Calculated properties

Compound; System; Theory; Remark; N_s↑ − N_s↓ in the atom's PAW sphere [electrons]; p contribution to the atom's net spin in its projector augmented-wave (PAW) sphere [electrons]; Spin-up minus spin-down d occupation in the atom's PAW sphere [electrons]
amorphous InGaZnO4 with a low mass density of 4.75 g cm⁻³; "In atom (neighbours O at 2.04, 2.16 and 2.16 Å; nearest metal Zn at 2.96 Å; 1.96 Å from the defect) with the most spin in its sphere at an O vacancy (charge +1; the missing O was bonded to 2 In and 1 Zn; nearest metals In at 2.0 Å, In at 2.5 Å, Zn at 2.7 Å, Ga at 3.3 Å and In at 3.6 Å)"; r2SCAN; "a learned potential made the glass; this form is never the stable one in HSE06"; 0.145; 0.092; -0.002